DFT results

Task: estimate the TASK result for interstitial C near the interface of SiO2 on 4H-SiC(11-20) (0.7 Å into the amorphous SiO2 from interface 2, bonded to 1 C + 1 O at charge +2, bonded to 1 O + 2 Si at charge -2) (remark: one site in one model; includes a wider rearrangement of the stack; the defect moves or rebonds away from this site; its depth differs with its charge; the same calculation in HSE06 missed its lab check).
Answer: effective electron correlation energy, U_eff, of the defect in charge state -1 0.44 eV

Q: What does r2SCAN meta-GGA give for Zn on Si's site near the interface of amorphous SiO2 on amorphous InGaZnO4 (1.0 Å into the amorphous SiO2 from interface 1, at a site bonded to 4 O) (remark: one site in one model; includes a wider rearrangement of the stack; involves a charge at which the stack's own anions bond to each other; not converged with the cell's size; the same calculation in HSE06 missed its lab check)?
A: The effective electron correlation energy, U_eff, of the defect in charge state +1 is 1.04 eV and the effective electron correlation energy, U_eff, of the defect in charge state 0 is -0.95 eV.

Task: estimate the HISS result for near-interfacial nitrogen vacancy in the Si₂N₂O/Si(001) system (z = 4.3 Å into a-Si₂N₂O (z = 0 at interface 1), bonding neighbors: 3 Si) (remark: one site in one model; the same calculation in HSE06 missed its lab check).
Answer: effective electron correlation energy, U_eff, of the defect in charge state 0 0.84 eV

Task: estimate the HSE06 hybrid DFT result for a missing arsenic atom near the interface of In₀.₅Al₀.₅As coherently grown on In₀.₅Ga₀.₅As(001) (0.7 Å into the In0.5Ga0.5As from interface 1, at a site bonded to 1 Al + 1 Ga + 2 In) (remark: one site in one model; this method missed its lab check).
Answer: effective electron correlation energy, U_eff, of the defect in charge state +2 -0.58 eV, effective electron correlation energy, U_eff, of the defect in charge state +1 1.36 eV, effective electron correlation energy, U_eff, of the defect in charge state 0 -0.07 eV and effective electron correlation energy, U_eff, of the defect in charge state -1 0.48 eV

Task: estimate the TASK result for substitutional N on an O site near the amorphous Al₂O₃/amorphous InGaZn₄O₇ interface (1.0 Å from interface 1 in a-InGaZn₄O₇, coordinated by 1 Al, 2 Ga and 1 Zn) (remark: one site in one model; includes a wider rearrangement of the stack; not converged with the cell's size; the same calculation in HSE06 missed its lab check).
Answer: effective electron correlation energy, U_eff, of the defect in charge state +3 1.55 eV

Q: What does HISS give for an N vacancy near the interface of Si3N4 on GaN(1-100) (5.2 Å into the amorphous Si3N4 from interface 2, at a site bonded to 3 Si) (remark: one site in one model; its rebonding leaves an atom further out short of a bond; the same calculation in HSE06 missed its lab check)?
A: The effective electron correlation energy, U_eff, of the defect in charge state +2 is -0.33 eV and the effective electron correlation energy, U_eff, of the defect in charge state +1 is 1.07 eV.

Task: estimate the r2SCAN meta-GGA result for N on O's site near the interface of amorphous Al2O3 on amorphous InGaZnO4 (1.8 Å into the amorphous InGaZnO4 from interface 2, at a site bonded to 2 In + 2 Zn) (remark: one site in one model; the same calculation in HSE06 missed its lab check).
Answer: effective electron correlation energy, U_eff, of the defect in charge state 0 0.28 eV

Q: What does HISS give for In_P defect close to the pseudomorphic In₀.₅Ga₀.₅As-on-InP(001) interface (interface 1, 8.1 Å into InP, 4×In coordination) (remark: one site in one model; the same calculation in HSE06 missed its lab check)?
A: The effective electron correlation energy, U_eff, of the defect in charge state 0 is 0.35 eV and the effective electron correlation energy, U_eff, of the defect in charge state -1 is 0.43 eV.

Task: estimate the HISS result for a Si vacancy near the interface of SiO2 on Si(111) (1.5 Å into the Si from interface 2, at a site bonded to 4 Si) (remark: one site in one model; the defect moves or rebonds away from this site; includes a wider rearrangement of the stack; the carrier is trapped on other atoms nearby; the same calculation in HSE06 missed its lab check).
Answer: effective electron correlation energy, U_eff, of the defect in charge state 0 1.05 eV

Task: estimate the r2SCAN meta-GGA result for near-interfacial nitrogen vacancy in the Si₃N₄/Si(111) system (z = 4.5 Å into a-Si₃N₄ (z = 0 at interface 1), bonding neighbors: 3 Si) (remark: one site in one model; the same calculation in HSE06 missed its lab check).
Answer: effective electron correlation energy, U_eff, of the defect in charge state 0 -0.92 eV

Q: What does TASK give for an O vacancy in the near-interface region of amorphous Al₂O₃ on a single MoS₂ layer (z = 2.1 Å into a-Al₂O₃ (z = 0 at interface 1), bonding neighbors: 3 Al) (remark: one site in one model; a nearby site is lower; a lower state of another sort isn't counted; includes a wider rearrangement of the stack; not converged with the cell's size; an unsure charge correction; a lower structure may be missing; the same calculation in HSE06 missed its lab check)?
A: The effective electron correlation energy, U_eff, of the defect in charge state +1 is -0.75 eV.

Task: estimate the r2SCAN meta-GGA result for interstitial H near the interface of amorphous Y2O3 on amorphous SiO2 (3.8 Å into the amorphous Y2O3 from interface 1, bonded to 1 O at charge +2, bonded to 3 Y at charge -1) (remark: one site in one model; includes a wider rearrangement of the stack; the H stays a proton, with its electrons on the stack's own atoms; not converged with the cell's size; its depth differs with its charge; the same calculation in HSE06 missed its lab check).
Answer: effective electron correlation energy, U_eff, of the defect in charge state 0 -2.11 eV

Q: What does TASK give for V_O near the SiO₂/Al₀.₂₅Ga₀.₇₅N interface on the polar faces of Al₀.₂₅Ga₀.₇₅N (interface 2, Al₀.₂₅Ga₀.₇₅N (000-1) (N face)/amorphous SiO₂, d = 4.1 Å into the SiO₂, site bonded to 2 Si atoms) (remark: one site in one model; the same calculation in HSE06 missed its lab check)?
A: The effective electron correlation energy, U_eff, of the defect in charge state +1 is -0.32 eV.

Task: estimate the HSE06 hybrid DFT result for interstitial Si near the interface of Si4O5N2 on Si(001) (0.3 Å into the amorphous Si4O5N2 from interface 1, bonded to 1 N + 3 Si at charge +2, bonded to 1 O + 2 Si at charge -2) (remark: one site in one model; includes a wider rearrangement of the stack; the defect moves or rebonds away from this site; a charge may be bound only by the small cell; this method missed its lab check).
Answer: effective electron correlation energy, U_eff, of the defect in charge state -1 -0.97 eV

Q: What does r2SCAN meta-GGA give for Hf on Si's site near the interface of HfO2 on Si(001) (0.4 Å into the amorphous HfO2 from interface 2, the lower (001) face of Si against HfO2, at a site bonded to 2 O + 2 Si) (remark: one site in one model; includes a wider rearrangement of the stack; the same calculation in HSE06 missed its lab check)?
A: The effective electron correlation energy, U_eff, of the defect in charge state 0 is 1.21 eV.

Task: estimate the HSE06 (relaxed in HSE06) result for self-trapped holes (a peroxide at charge +2) in amorphous Ga-Zn oxide (Ga:Zn = 1:5) (on atoms within a few Å of an O site at the VBM, initial bond lengths O–Ga 1.89 Å and O–Zn 2.02, 2.08, 2.16 Å) (remark: a learned potential made the glass; not checked against measurements, and a related check on crystals missed; one site in one model; includes a lasting rearrangement of the glass; a lower form of another sort isn't counted).
Answer: correlation energy U -1.75 eV